compound  space group  case  method  result
ZrTi4Fe5  P4/mmm  neutral Zr vacancy, 40-atom cell  BEEF-vdW  D(E) averaged from about 0.4 eV below to about 0.4 eV above E_F 0.534 states/eV per atom
ordered Cs0.5K0.5C  Pnma  -  PET-OMat-S (machine-learned potential)  volume per atom 28.2 Å3/atom
BaMg2P2  I4/mmm  Se substituting for P, 1 in 18  GGA-PBEsol  computed largest energy gap near the Fermi level 0.558 eV; computed HOMO-LUMO energy gap ΔE_HL 0.000 eV
Ti6WAl5  Cmmm  -  SevenNet-0 (machine-learned potential)  Voigt–Reuss–Hill shear modulus 21.97 GPa; VRH Young's modulus 62.27 GPa; Hill-averaged Poisson ratio 0.417; longitudinal sound velocity v_l (polycrystalline) 5.477 km/s; transverse acoustic velocity v_T in polycrystalline form 2.064 km/s; Debye temperature (elastic) 275.2 K